Calculated properties

| Formula | Symmetry | Case | observed | Functional | Remark | Result |
|---|---|---|---|---|---|---|
| orthorhombic Fe19Ga3GeTe4 | Pmm2 | - | - | r²SCAN | - | crystallographic density Dx 7.54 g/cm^3; ΔE vs. competing phases 110 meV per atom; cohesion energy 4.10 eV atom⁻¹; electronic DOS g(EF) 0.43 per eV per atom |
| orthorhombic HfMoB4 | Immm | - | - | r²SCAN | - | magnetization M 0.00 Bohr magnetons per atom |
| chalcopyrite CuFeS2 | - | - | density = 4.28 g/cm³ (chalcopyrite) | r²SCAN | - | crystallographic density Dx 4.24 g/cm^3; ΔE vs. competing phases -40 meV per atom; cohesion energy 4.15 eV atom⁻¹ |
| tetragonal FePt2Zn | I4/mmm | - | - | r²SCAN | - | volume 14.1 A^3/atom |
| trigonal Lu2O2Se | P-3m1 | - | - | r²SCAN | - | volume 16.2 A^3/atom |
| Rh (331) surface | - | - | - | r²SCAN | - | specific surface energy 2.59 J m⁻² |
| Mg2MnO4 | P4122 | - | - | r²SCAN | - | K0 168 GPa |
| hexagonal Mg2CoNi3 | P63/mmc | H interstitial | - | r²SCAN | in a cell of 12 atoms | binding energy for single-H insertion 0.10 eV; ΔV on adding one H atom 4.3 Å^3 |
| monoclinic C7N2S2F5 | C2/c | - | - | r2SCAN+rVV10 | - | magnetization M 0.00 Bohr magnetons per atom |
| orthorhombic Nb6AuBi | Cmcm | - | - | r²SCAN | - | ΔHf -0.02 eV atom⁻¹ |
| Mg12Cd4Se15 | I-43m | neutral Cd vacancy | - | r²SCAN | - | vacancy-induced change in total magnetic moment 0.00 μB |
| trigonal BaCu3 | P-3 | - | - | r²SCAN | - | crystallographic density Dx 5.77 g/cm^3; ΔE vs. competing phases 83 meV per atom; cohesion energy 3.38 eV atom⁻¹; electronic DOS g(EF) 0.58 per eV per atom |
| tetragonal MgGa2SnAs4 | I-42m | Si atom occupying an As lattice site | - | the study of a defect (r2SCAN+rVV10, against HSE06's band edges) | - | defect formation energy for a midgap Fermi level, minimized over the allowed atomic chemical potentials 1.47 eV |
| hexagonal KY4Th3As6Te2 | P63/mmc | - | - | r²SCAN | - | shear elastic modulus 38 GPa; elastic modulus (E) 97 GPa |
| Heusler Ir2MnGa | - | elements: metals | - | r²SCAN | - | minimum anti-site pair energy 0.23 eV |
| CaFe2WSb(PO4)6 | P1 | - | - | r2SCAN+U | - | magnetization M 0.26 Bohr magnetons per atom |